First-principles data

W5Mo in P-3m1
functional: r2SCAN, intrinsic part, bands filled at 300 K
SHC for spin along the spin-current direction (r2SCAN): 8 ħ/e S/cm
spin Hall conductivity σSH from the r2SCAN meta-GGA: -700 ħ/e S/cm